First-principles data

With r²SCAN, we obtain for Pt substituting for Nb in A15 SnNb₃ (Pm3̄n) (1 out of 24) a ΔE_sub of -1.15 eV.
Calculations on Cs substituting for Rb in RbLiTe (P4/nmm) (1 in 16) with HSE yield a ΔE_sub of 0.03 eV.
With BLYP, we obtain for Cd substituting for Zn in Zn₂La₁₃ (P1̄) (1 out of 4) (remark: doubtful: it includes the strain energy of another functional's geometry) a ΔE_sub of 0.11 eV.
Calculations on Bi substituting for Ta in Ta₄Ba₃O₁₂ (Im3̄m) (1 out of 8) with OFR2 (remark: doubtful: it includes the strain energy of another functional's geometry) yield a ΔE_sub of 5.35 eV.
With SevenNet-0 (machine-learned potential), we obtain for Ge substituting for Nb in A15 IrNb₃ (1 out of 24) a ΔE_sub of 0.55 eV.
With r2SCAN+D3(BJ)-ATM, we obtain for Ca substituting for Rb in RbLaMo2O8 (P4/nnc) (1 in 4) a ΔE_sub of -0.75 eV.
Calculations on Sb substituting for Cr in WCr4Al (F-43m) (1 in 16) with rMS-RPBEl (remark: doubtful: it includes the strain energy of another functional's geometry) yield a ΔE_sub of 1.69 eV.
With rMS-RPBEl, we obtain for Sn substituting for Si in MgSiO₃ post-perovskite (1 out of 12) (remark: doubtful: it includes the strain energy of another functional's geometry) a ΔE_sub of 4.05 eV.
Calculations on I substituting for S in ordered Na₀.₅Li₀.₅HS (C2) (1 out of 8) with r²SCAN (remark: doubtful) yield a ΔE_sub of 2.21 eV.
With HSE, we obtain for Ti substituting for Nb in NbFeBa₂O₆ (P4/mmm) (1 out of 4) (remark: not the ground state; doubtful: it includes the strain energy of another functional's geometry) a ΔE_sub of 0.39 eV.
With HSE, we obtain for B substituting for N in MoTaN (P4/nmm) (1 out of 8) (remark: doubtful) a ΔE_sub of 1.55 eV.
With r2SCAN+D3(BJ), we obtain for Zn substituting for Al in ordered Sc₀.₂₅In₀.₅Al₀.₂₅N (P2/m) (1 out of 4) (remark: doubtful: it includes the strain energy of another functional's geometry) a ΔE_sub of 3.41 eV.
With r²SCAN, we obtain for Pd substituting for Ru (site 1 of 2) in Ru₃Hf₅ (P4/mmm) (1 out of 12) a ΔE_sub of 0.15 eV.
With r2SCAN+SOC, we obtain for Se substituting for N in Z phase (CrNbN) (1 out of 8) a ΔE_sub of 4.15 eV.
With GGA-PBEsol, we obtain for Ru substituting for Ir in SrIr2Ge2 (I4/mmm) (1 in 10) a ΔE_sub of 0.19 eV.
With GGA-PBEsol, we obtain for Ti substituting for Si in thortveitite (Sc2Si2O7) (C2/m) (1 in 8) a ΔE_sub of -0.35 eV.